## the reaction Nb(CH3)3Cl2(g) + 6 SiH2I2(g) → NbSi2(s) + 3 SiI4(g) + SiCl2(g) + 9/2 H2(g) + 3 CH4(g)
r²SCAN+rVV10//rev-vdW-DF2 results
remark: this method missed its lab check, putting depositions too far uphill
electronic reaction energy: -2.93 eV
reaction free energy with each gas at 1 bar (200 °C): -4.64 eV
reaction free energy with each gas at 1 bar (300 °C): -4.99 eV
reaction free energy with each gas at 1 bar (400 °C): -5.35 eV

## gas-phase reaction CH2CHOH → CH2CHO + H
PBE0-D3(BJ) results
remark: not checked against measurements
reaction enthalpy at 298 K: 341.3 kJ/mol
reaction entropy at 298 K and 1 bar: 118 J/(mol K)

## anation of [Ga(H2O)6]³⁺ by CH3S⁻ in aqueous medium to yield [Ga(CH3S)(H2O)5]²⁺ and H2O, ligand, in any protonation state: methanethiolate
ωB97M-V/C-PCM//B3LYP-D4 with no outer waters results
remark: the same calculation in ωB97M-V/SMD missed its lab check
log10 of the binding constant at 25 °C: 24.7

## reaction Ru(C6H6)(chd)(g) + 16 Al(CH3)2Cl(g) → RuAl2(s) + 6 AlH(CH3)2(g) + 8 Al(CH3)Cl2(g) + 2 C6H6(g) + C2H2(g) + 10 CH3(g), chd: 1,3-cyclohexadiene
rev-vdW-DF2 results
remark: this method missed its lab check, putting depositions too far uphill
electronic reaction energy: 22.17 eV
reaction free energy with each gas at 1 bar (200 °C): 14.25 eV
reaction free energy with each gas at 1 bar (300 °C): 12.95 eV
reaction free energy with each gas at 1 bar (400 °C): 11.64 eV

## Pt grown pseudomorphically on Rh(111)
PBEsol results
remark: the same calculation in r2SCAN+rVV10 missed its lab check on wetting; the program warned about an electronic state
binding energy per atom of the first monolayer against free atoms (positive if bound): 6.79 eV

## 4-layer stack of GaSe in AbbA BccB CaaC AbbA stacking, stacking listed bottom to top, anions in uppercase
optB86b-vdW results
remark: not checked against measurements
valence band maximum relative to the vacuum above: -5.427 eV
conduction band minimum relative to the vacuum above: -4.320 eV

## anatase TiO2 with 5 Ti replaced by Ge in a supercell of 8 formula units, one quasirandom arrangement, vanishing stress tensor, sp. gr. P2
r²SCAN+rVV10 results
remark: not checked against measurements
shortest lattice constant: 3.724 Å
middle lattice constant: 3.724 Å
longest lattice constant: 9.286 Å
volume per formula unit: 32.20 Å³
largest displacement from an ideal site: 0.06 Å

## InGaZnO4 in the amorphous state, Ga atom (neighbours O at 1.86, 1.88 and 1.89 Å; H at 1.56 Å; nearest metal Ga at 3.05 Å; 1.56 Å from the defect) at an O vacancy holding two H (charge +1; as one H on metal and a hydroxyl; the missing O was bonded to 1 In and 2 Ga; nearest metals Ga at 2.0 Å, Ga at 2.2 Å, In at 2.3 Å, Zn at 2.9 Å and Zn at 3.0 Å)
HSE06 on r²SCAN geometries results
remark: a learned potential made the glass; it may ionize in a larger cell; this form is never the stable one in HSE06
net s spin on the atom (in its PAW sphere): 0.009 electrons
net p spin on the atom (in its PAW sphere): 0.011 electrons
net d spin on the atom (in its PAW sphere): 0.001 electrons

## LaScO3 perovskite, Pnma phase, (110) film biaxially strained by -2%
LDA results
remark: not checked against measurements
strain energy relative to the stress-free cell: 26.6 meV per formula unit
mean in-plane stress (positive if tensile): -4.6 GPa

## Cl + Sn system (two neutral atoms in free space), energetically lowest electronic state obtained
scalar-relativistic r²SCAN results
energy of the next electron configuration found above the lowest (0.45 Å apart): 0.83 eV
energy of the next electron configuration found above the lowest (0.5 Å apart): 0.47 eV
energy of the next electron configuration found above the lowest (0.6 Å apart): 0.63 eV

## β-Ga2O3 (C2/m), vacancy on Ga's site, octahedral Ga site, charge -3, no free-carrier scattering, 1e20 defects/cm³, averaged over directions
HSE06 (partly with r²SCAN force constants) + T-matrix and Boltzmann transport results
remark: the same calculation in r2SCAN missed its lab check on dopants that give free carriers; the defect's scattering is probably a little low; a lower structure may have been missed; this charge state may not be the stable one
lattice thermal conductivity at 300 K (free paths limited by boundaries to 20 nm): 4.58 W/(m K)
lattice thermal conductivity at 300 K (free paths limited by boundaries to 100 nm): 6.84 W/(m K)
lattice thermal conductivity at 300 K (free paths limited by boundaries to 1000 nm): 10.1 W/(m K)

## amorphous Si2N2O with 1.7 NH2/nm², 3.4 OH/nm² and 3.4 NH/nm², band of the antisymmetric Si-N stretch of NH bonded to two Si (mixed with the Si-O stretch of OH bonded to Si; 2 modes per cell), slab model with a cell area of 1.2 nm²
rev-vdW-DF2 results
remark: not checked against measurements; one small patch, and a learned potential made the glass
infrared intensity (per cell, field normal to the surface): 66 km/mol

## bare Co(0001), C atom (in C8H10O2Ru; bonded to 3 H and C; one of 2 alike) of the adsorbed product of the step Ru(dmbd)(CO)3 → Ru(dmbd)(CO)2* + CO* (dmbd = 2,3-dimethylbutadiene), coverage 1.19 per nm²
RPBE ΔSCF on r²SCAN+rVV10 geometries results
remark: not checked against measurements; the product may have lower forms
core-level C 1s binding-energy shift (relative to C bonded to 3 H and C in gaseous Ru(dmbd)(CO)3, after adding the adsorbate-free surface's work function): -1.55 eV

## α-cristobalite SiO2(101) with 2.4 OSiMe3 and 2.4 OH per nm², surface O atom (bonded to H and Si, and to Al of the adsorbate; 3.3 Å below the adsorbate-free surface's top heavy atom) beside intact adsorbed AlCl3, coverage 0.61 per nm²
r²SCAN+rVV10 results
remark: one of several forms of this termination
bond length O-H: 0.97 Å
bond length O-Si: 1.71 Å
bond length O-Al (to the adsorbate): 1.89 Å

## amorphous In-Ga-Zn oxide (In:Ga:Zn = 4:2:3), O atom (bonded to 2 In, 1 Ga and 1 Zn; to 2 In and 1 Ga without the defect; 2.76 Å from the defect) at an O vacancy holding one H (charge +1; as H on metal; the missing O was bonded to 1 In, 1 Ga and 2 Zn; nearest metals Zn at 1.8 Å, Zn at 2.1 Å, In at 2.5 Å, Ga at 2.9 Å and Zn at 3.4 Å)
HSE06 on r²SCAN geometries results
remark: such values missed their lab check; a learned potential made the glass
quadrupole coupling C_Q of ¹⁷O: -3.29 MHz

## overlayer of N(CH3)2 on Al-terminated Al3Ti(110), periodic surface cell of 1.4 square nanometres
r²SCAN+rVV10//rev-vdW-DF2 results
remark: not checked against measurements
mean formation energy per adsorbate (5.7 per nm², against CH4(g), NH3(g) and H2(g)): 1.57 eV
mean formation energy per adsorbate (6.4 per nm², against CH4(g), NH3(g) and H2(g)): 1.83 eV

## gas-phase reaction ZnCl(OEt) → Zn(OEt) + Cl
a collision-limit estimate on PBE0-D3(BJ) results
remark: not checked against measurements
log10 of an upper bound on the high-pressure rate constant in s⁻¹ (200 °C): -30.8
log10 of an upper bound on the high-pressure rate constant in s⁻¹ (300 °C): -22.5
log10 of an upper bound on the high-pressure rate constant in s⁻¹ (400 °C): -16.6

## baddeleyite-type hafnium dioxide, Au_i, spin state with total moment 0 μB for defect charge +1 and 1 μB for defect charge 0
r2SCAN results
remark: one charge is never the lowest (negative U); this method missed its lab check
transition level above valence band (+1/0): 3.19 eV
transition level below conduction band (+1/0): 1.39 eV

## unimolecular decomposition of RhF2(g) to RhF(g) and F(g)
CCSD(T)//ωB97X-D3(BJ) results
remark: not checked against measurements
bond dissociation energy at 0 K: 4.48 eV

## C (Fd-3m), slip by 1/2[1-10] on (111), in the shuffle set, with 10×10²⁰ free electrons per cm³
r2SCAN results
remark: not checked against measurements
unstable stacking fault energy (also relaxed sideways): 7808 mJ/m²
fraction of the slip at the energy's maximum (also relaxed sideways): 0.5

## oxygen vacancy in amorphous In–Zn–O (In:Zn = 2:1), 168-atom cell, configuration 8, Fermi energy at the conduction band edge, ½O2 reference
DD-PBE0 results
remark: a learned potential made the glass; not checked against measurements; the highest saddle's energy is only estimated; corrected for the glass's own relaxation
lowest formation energy plus long-range migration barrier (charge +2): 3.15 eV

## amorphous gallium zinc oxide with an atomic Ga:Zn ratio of 2:1, O atom (bonded to 2 Ga and 1 Zn; to 2 Ga and 2 Zn without the defect; 2.84 Å from the defect) at an O vacancy holding one H (charge -1; as H on metal; the missing O was bonded to 2 Ga and 1 Zn; nearest metals Ga at 1.3 Å, Ga at 2.0 Å, Zn at 2.1 Å, Ga at 3.1 Å and Ga at 3.3 Å)
r2SCAN results
remark: not checked against measurements; a learned potential made the glass; metals trap two of the electrons, and in HSE06 such forms are almost never as stable as charge +1; without the cell's charged background, about 0.2 eV higher per unit of positive charge; with the core hole its sign may differ
initial-state O 1s binding-energy shift (relative to its element's mean in the defect-free film): -0.51 eV
initial-state O 1s binding-energy shift (relative to the same atom without the defect): -0.09 eV

## (La, Ta) co-doped monoclinic Hf0.5Zr0.5O2 (P21/c) with 6.25% La and 6.25% Ta on the cation sites, in-plane lattice fixed to the polar phase's (001) plane at 0% biaxial strain, most stable orientation of this phase, one Hf14Zr14La2Ta2O64 special quasirandom structure
HSE06 on r²SCAN+rVV10 geometries results
remark: not checked against measurements
calculated band gap (counting any defect levels): 5.15 eV

## Lu/Ta co-substituted Pca2₁ Hf0.5Zr0.5O2 (Lu on 3.12% of cation sites, Ta on 3.12% of cation sites), zero stress, single Hf15Zr15LuTaO64 SQS cell, homogeneous polarization switching with polar and spacer layers interchanged
r2SCAN results
remark: not checked against measurements; another path to the same state is lower
switching barrier: 64.1 meV per formula unit

## gallium(III) nitride, Sb_Ga, spin state with total moment 1 μB for defect charge +1 and 0 μB for defect charge 0
HSE06 results
mass-weighted displacement ΔQ between the charge states (+1/0): 3.81 amu^½ Å
largest displacement of an atom between the charge states (+1/0): 0.66 Å

## the gas-phase reaction cyclo[CH2CH2CH2CH2CHCH] → chd + H2, chd: 1,3-cyclohexadiene
transition-state theory on ωB97M(2)//PBE0-D3(BJ) with Lindemann falloff results
remark: the same calculation in ωB97M-V missed its lab check on main-group rates
log10 of the rate constant in s⁻¹ (300 °C, in 100 Pa of N2): -11.2

## RuO4 adsorbed on bare TiN(100), coverage 0.86 per nm², intact
r²SCAN+rVV10 results
remark: partly dissociated, with a bond stretched by over 18%
shortest bond from adsorbate Ru to surface N: 1.98 Å
shortest bond from adsorbate O to surface Ti: 1.73 Å
largest change in Ru-O bond length on adsorption: 0.368 Å

## atomic N adsorbed on Si0.5Ge0.5(100)-(2×1), with one H on each dimer atom, coverage 0.82 per nm²
r²SCAN+rVV10 results
remark: one random arrangement of the alloy; at best metastable, as a reacted form is lower in r2SCAN+rVV10; a bond of the surface opens
shortest bond from adsorbate N to surface Si: 1.67 Å

## bare W(100), one impact of a neutral 25 eV He atom, incident along the normal, on a line that passes 1.65 Å from W at the top and 1.80 Å from W at the top, slab at 0 K, depths below the host's highest atom, negative above it
r²SCAN molecular dynamics results
remark: one trajectory, not a mean
gain in potential energy (at 12.5 fs): 21.67 eV
gain in potential energy (at 13.8 fs): 12.85 eV
gain in potential energy (at 21.7 fs): 6.96 eV
gain in potential energy (at 28.2 fs): 3.98 eV
gain in potential energy (at 32.4 fs): 1.28 eV
gain in potential energy (at 38.4 fs): 1.20 eV

## niobium arsenide (#109), substrate-free layer, 1.13 nm thick, parallel to the (112) plane, 10 atomic planes, top and bottom surfaces differ, upper one terminated by Nb
RPBE on rescaled r²SCAN geometries results
remark: functionals differ widely on its moments
largest atomic magnetic moment: 0.74 μB
lowest atomic magnetic moment (negative if opposed to the largest): -0.02 μB
net sum of the atomic magnetic moments (per 20-atom cell): 1.88 μB

## amorphous Si3N4 film surface with NH2 and NH site densities of 4.3 and 4.3 nm⁻², respectively, reaction N-H* + Ru(EtCp)2 → N-Ru(EtCp)* + EtCpH (Ru(EtCp)2 = bis(ethylcyclopentadienyl)ruthenium) at a full inhibitor layer of 2,2,6,6-tetramethyl-3,5-heptanedione (enol) (bound by Hthd + NH2* → C11H19O2* + NH3; 1.7 per nm²), surface cell area 1.16 nm², p = 10 Pa
transition-state theory on rev-vdW-DF2//r²SCAN+rVV10 results
remark: not checked against measurements; from a constrained structure, not a true saddle; its edge-sharing tetrahedra may be unusually reactive; one patch of a glass that a learned potential made; the final products' energy is unknown; the slab has a lower form; with estimated vibrations
log10 of the net rate per site in s⁻¹, ignoring competing reactions (150 °C): -91.9
log10 of the net rate per site in s⁻¹, ignoring competing reactions (250 °C): -74.6
log10 of the net rate per site in s⁻¹, ignoring competing reactions (350 °C): -62.8

## perovskite-phase CaTiO3 with 2 scandium substituted for titanium and 1 oxygen vacancy for every 8 formula units, space group P1, fully optimized lattice, most stable atomic arrangement found
PBEsol results
remark: not checked against measurements
lowest zone-center optical phonon (39-atom cell, no LO-TO splitting): 64 cm-1
highest zone-center optical phonon (39-atom cell, no LO-TO splitting): 817 cm-1